Calculated properties

Formula & Space group & Functional & V/N [Å3/atom] \\
\hline
BaZn2Si & No. 194 & PET-OMat-S (machine-learned potential) & 24 \\